Calculations on triclinic W3AgRh8 [P1, #1] (closely spaced dopants) with PET-MAD-S 1.6 (machine-learned potential) yield an interaction energy of the pair (negative for attraction) of -0.041 eV.
Calculations on a hexagonal magnesium sulfide(10-10) slab [P6_3mc, #186] (3.5-Å-thick slab) with r2SCAN+D3(BJ) yield a computed band gap of 1.58 eV.
With HSE06, we obtain for rhombohedral TiAlN2 [R-3m, #166] (remark: doubtful: it includes the strain energy of another functional's geometry) an energy of formation of -1.49 eV/atom.
With r²SCAN, we obtain for the Cl_S defect (next to 3 Cd and 1 Zn) in monoclinic Cd7ZnS2Se6 [Pm, #6] (1 out of 4) a computed widest gap near the Fermi level of 1.036 eV and a computed gap between filled and empty levels of 0.000 eV.
With HSE06, we obtain for the Si_Ga defect in rhombohedral LaAuGa2 [R-3m, #166] (1 out of 16) a density of states within about 0.4 eV of the Fermi level of 0.363 states/eV per atom.
With SevenNet-l3i5 (machine-learned potential), we obtain for the Ge_C defect (site 3 of 3) in 6H-silicon carbide (1 out of 24) a substitution energy of 3.56 eV.
With HISS+SOC, we obtain for the (100) surface of CsHO [Pnma] (8.8 Å film) an electron affinity of 0.57 eV.
With r²SCAN, we obtain for monoclinic Pb2CdSeTe2 [C2/m, #12] a volume of 31.1 Å³/atom.
Calculations on the Ar_i^{0} defect in triclinic K2Cd3SnP4 [P1, #1] (vs. pure elements, 30 atoms/cell) with HSE06 (remark: doubtful: it includes the strain energy of another functional's geometry) yield a defect formation energy of 2.56 eV.
Calculations on a tetragonal Mg2SnSiP4(100) slab [I-4, #82] (8.7-Å-thick slab) with r2SCAN+rVV10 yield an ionization energy of 5.10 eV.
Calculations on a tetragonal RbKBrI(110) slab [P4/mmm, #123] (6.9-Å-thick slab) with r²SCAN yield an electron affinity of 1.23 eV.
With r²SCAN, we obtain for FePdNi2N [P4/mmm] a density of states within about 0.4 eV of the Fermi level of 0.701 states/eV per atom, a spin polarisation near the Fermi level of -57.67 % and a largest spin moment on one atom of 3.004 μB.
Calculations on the Mg_Pt defect in fct CoPt (1 out of 16) with PBEsol yield a density of states within about 0.4 eV of the Fermi level of 1.185 states/eV per atom, a spin polarisation near the Fermi level of -56.46 %, a net spin moment of the cell of 34.56 μB and a largest spin moment on one atom of 1.837 μB.
With r²SCAN, we obtain for the (100) surface of MgZn2SSe2 [I-4m2] (9.9 Å film) an ionization energy of 6.17 eV.
With r²SCAN, we obtain for a rhombohedral In4AlN2As3(11-20) slab [R3m, #160] (5.9-Å-thick slab) an ionization energy of 5.12 eV.
Calculations on BaAgSi [P63/mmc] with MS0 (remark: doubtful: it includes the strain energy of another functional's geometry) yield an energy of formation of -0.27 eV/atom.